Simulation summary

[ωB97M-V//ωB97X-D3(BJ)] gas-phase dissociative ionization e⁻ + BMe(OH) → BMe + OH⁺ + 2 e⁻ (remark: not checked against measurements): thermochemical threshold energy at 0 K = 18.05 eV
[DFT-HSE06] β-Si3N4 in P63/m, interstitial Si, charge -1, spin 1/2, about Cs symmetry, nucleus: N with 3 Si at 1.73 to 1.75 Å, 2.96 Å from the atom with the most spin, mean of 2 alike: isotropic ¹⁴N hyperfine coupling a = 3.16 MHz, axial ¹⁴N hyperfine coupling b (A∥ = a + 2b) = 1.13 MHz, quadrupole coupling eQVzz/h of ¹⁴N = -2.51 MHz, field-gradient asymmetry η = 0.03, net spin on the atom (in its Voronoi cell) = 0.028 electrons, net s spin on the atom (in its PAW sphere) = 0.001 electrons
[HSE06 on r²SCAN+rVV10 geometries] non-polar orthorhombic (Pbcn) HfO2 with Ca on 3.12% of the cation sites, compensating vacancies on 1.56% of the O sites and uncompensated vacancies on 1.56% of the O sites, stress-free, one quasi-random Hf31CaO62 cell (remark: not checked against measurements): energy relative to the polar Pca21 phase = 29.0 meV per formula unit
[r²SCAN+rVV10//rev-vdW-DF2] reaction Si3H8* → SiH3SiHSiH3* + H* on Ru/Si-terminated CsCl-type RuSi(110) precovered with 1.2 dmbd per nm², 1.7 nm² cell, dmbd: 2,3-dimethylbutadiene (remark: the same calculation in rev-vdW-DF2 missed its lab check on clean surfaces' barriers; an adsorbate has partly split; it may split as it lands; the surface itself rearranges): activation barrier from the adsorbed reactant = 0.80 eV
[RPBE on r²SCAN+rVV10 geometries] polar Pca2_1 ZrO2(001) slab between the (110) faces of two tungsten electrodes shorted together, film thickness 8 cation planes, BCC W electrodes strained to the film, sharp interfaces, single domain, cubic fluorite reference for P (remark: the same calculation in r2SCAN+rVV10 missed its lab check; includes any change in the interface's bonding): change in the electron barrier on polarization switching (pointing away from the electrode minus toward it) = -0.13 eV
[RPBE//rev-vdW-DF2] reaction HI* + F* → HF* + I* on Ru(0001) precovered with 11.8 O per nm², cell cross-section 1.02 nm^2 (remark: not checked against measurements): reaction energy (each species adsorbed separately) = -1.30 eV
[HSE06 on r²SCAN geometries] amorphous Ga-Zn oxide (Ga:Zn = 5:1), Ga atom (bonded to 4 O at 1.80 to 1.89 Å), defect-free, quenched sample 1 (remark: such values missed their lab check; a learned potential made the glass): quadrupole coupling C_Q of ⁷¹Ga = 9.5 MHz
[CCSD(T)//ωB97X-D3(BJ)] dissociative attachment process e + CH2FCl → Cl⁻ + CH2F in the gas phase (remark: not checked against measurements): thermochemical threshold energy at 0 K = 0.04 eV
[B3LYP-D4/C-PCM] first intermediate in the aqueous cleavage of the Si-Si bond of Si(SiH3)2(OH)-SiH3 (a cluster model of silicon) by HF2⁻, 1 further explicit water, etchant at 1 mol/L, associative path; at this point: adduct: Si-Si distance (bond to the leaving group) = 2.348 Å, Si-F distance (new bond) = 1.911 Å, angle between the new bond and the bond to the leaving group = 85 degrees
[r²SCAN with semicore states] amorphous phase of In-Ga-Zn-O with 4:1:1 cation stoichiometry, O atom (bonded to 3 In and 1 Zn at 1.87 to 2.44 Å), defect-free, melt-quenched sample 1 (remark: such values missed their lab check; a learned potential made the glass): quadrupole coupling C_Q of ¹⁷O = 2.60 MHz
[LC-ωPBE] germanium dangling bond with three silicon neighbors near the interface between SiO2 and relaxed Si0.75Ge0.25(001), 0.5 Å into the Si0.75Ge0.25 from interface 2, total charge 0, reaction: Ge• + H2 → Ge-H + H (remark: one path at one site in one model; the released atom ends up bonded, not free; the same calculation in HSE06 missed its lab check): energy of the transition state relative to the neutral dangling bond alone and H2 in the gas = 1.35 eV, energy of the final state relative to the neutral dangling bond alone and H2 in the gas = -0.04 eV, reaction energy from separated reactants to separated products = 1.11 eV
[rev-vdW-DF2] the reaction PF2* → PF* + F* on Si-terminated NiSi2(111) (remark: this method missed its lab check): activation barrier from the adsorbed reactant = 0.68 eV
[LAK on r²SCAN geometries] amorphous phase of In-Ga-Zn-O with 3:1:2 cation stoichiometry, In atom (with a share of the trapped electrons; neighbours O at 2.10, 2.19, 2.20 and 2.37 Å; nearest metal In at 2.96 Å; 2.75 Å from the defect) at interstitial H (charge -1; as a hydroxyl; nearest metals In at 2.7 Å, In at 2.8 Å, In at 2.8 Å, Ga at 2.9 Å and Zn at 3.3 Å) (remark: such values missed their lab check, which had only other elements; a learned potential made the glass; it may ionize in a larger cell; metals trap two of the electrons, and in HSE06 such forms are almost never as stable as charge +1): quadrupole coupling C_Q of ¹¹⁵In = 257 MHz, field-gradient asymmetry η = 0.65
[transition-state theory on r²SCAN+rVV10 (no better than guessing on published processes)] bare W(110) versus amorphous SiO2 with 4.1 OH per nm², initial uptake of tricarbonyl(trimethylenemethane)ruthenium after the inhibitor trimethoxy(propyl)silane (100 Pa; a full layer wherever it stays), precursor at 10 Pa (remark: this method missed its lab check on sticking probabilities; first steps on ideal surfaces, not a film's selectivity; one patch of a glass that a learned potential made; the reference surface relaxed to a lower form; the slab has a lower form; this approach missed its lab check on selectivity): log10 of the uptake rate on W(110) over that on SiO2 (150 °C) = -9.7
[r²SCAN ΔSCF on HSE06 geometries] Si(001)/SiO2/Al2O3 stack, Si atom (bonded to 4 O at 1.58 to 1.63 Å; 2.1 Å into the amorphous SiO2 from the SiO2/Al2O3 interface nearest the channel's upper face) in a stack (remark: atoms' shifts narrowly missed their lab check; one small model of the interface; the frozen core made Si's shifts 12% too large in test molecules; includes this model's interface dipole): core-level Si 2p binding-energy shift (relative to the mean line inside the Si) = 3.86 eV
[ωB97X-D3(BJ)] an intermediate of the gas-phase addition MoOCl4 + BCl3 → Mo(BCl2O)Cl5, singlet, with both the old and the new bonds: B-Cl distance (bond that the reaction breaks) = 1.95 Å, B-Cl Mayer bond order (bond that the reaction breaks) = 0.77, Mo-Cl distance (bond that the reaction forms) = 2.59 Å, Mo-Cl Mayer bond order (bond that the reaction forms) = 0.62, B-O distance (bond that the reaction forms) = 1.52 Å, B-O Mayer bond order (bond that the reaction forms) = 0.76
[optB88-vdW//rev-vdW-DF2] the reaction SiClF* → SiF* + Cl* on Si-terminated NbSi2(10-12) (remark: the same calculation in rev-vdW-DF2 missed its lab check): activation barrier from the adsorbed reactant = 0.30 eV
[r²SCAN+rVV10] (2×1)-reconstructed Si(100) carrying one H on every dimer atom, etch step (*Si)2(*SiH)SiF + HF(g) + NH3(g) → (*Si)(*SiH)SiF2 + *SiH + NH3(g) (HF breaking the Si-Si back bond, with NH3 as the proton's relay), 1.18 nm^2 surface supercell: zero-point correction to the activation barrier (from the adsorbed state) = -0.09 eV, zero-point correction to the transition-state energy (relative to the separated reactants) = 0.06 eV, zero-point correction to the co-adsorption energy of both molecules before reaction = 0.15 eV, zero-point correction to the reaction energy (from the separated reactants to the separated products) = 0.02 eV
[r²SCAN + a Boltzmann size-effect model] Heusler ScCu2In in Fm-3m, (110) single crystal, transport along [1-10], fully diffuse surface scattering (p = 0) (remark: not checked against measurements; its bulk resistivity comes from a calculation that missed its lab check): thin-film resistivity at 295 K (5 nm thick) = 28.8 μΩ cm, thin-film resistivity at 295 K (10 nm thick) = 21.9 μΩ cm, thin-film resistivity at 295 K (20 nm thick) = 17.9 μΩ cm
[r²SCAN+rVV10] Mo(CO)6* on β-Ga2O3(010) fluorinated with 2.9 on-top and 8.7 bridging F per nm², non-dissociative adsorption, θ = 0.73 nm⁻² (remark: the surface is metastable, as it has a lower form): shortest bond from adsorbate O to surface Ga = 2.36 Å, largest change in Mo-C bond length on adsorption = -0.053 Å, largest change in C-O bond length on adsorption = 0.015 Å
[PBE0-D3(BJ)] gaseous Rh(MeCp)(C2H4)2: dipole moment = 1.15 D, HOMO energy = -5.66 eV, calculated HOMO-LUMO gap = 5.29 eV, zero-point energy = 580.4 kJ/mol, standard entropy at 298 K = 452 J/(mol K), harmonic wavenumber of the strongest infrared band = 3133 cm-1
[B2GP-PLYP-D3(BJ)//ωB97X-D3(BJ)] gaseous WF5(NHtBu), name: (tert-butylamido)pentafluorotungsten (remark: not checked against measurements; the ion is at best metastable): adiabatic ionization energy = 9.43 eV
[r²SCAN-D4//ωB97X-D3(BJ)] gas-phase dissociation InMe(AsH3) → InMe + AsH3 (remark: not checked against measurements): bond dissociation energy at 0 K = 0.13 eV
[harmonic transition-state theory on rev-vdW-DF2] C2H5* dissociation to CH3CH* and H* on the Mo/N termination of β-Mo2N(001) (remark: this method missed its lab check on barriers): log10 of the forward rate constant in s⁻¹ (200 °C) = 7.9, log10 of the forward rate constant in s⁻¹ (300 °C) = 8.8, log10 of the forward rate constant in s⁻¹ (400 °C) = 9.4, log10 of the backward rate constant in s⁻¹ (300 °C, per site at unit coverages) = 5.5